Simulation summary

With DFT-HSE06, we obtain for CuAg4Au3Al [Cm] a density of states within about 0.4 eV of the Fermi energy of 0.240 states/eV per atom and an enthalpy of mixing ΔH_mix from the Cm end members Ag4Au4Al and Cu4Ag4Al of -21.27 meV/atom.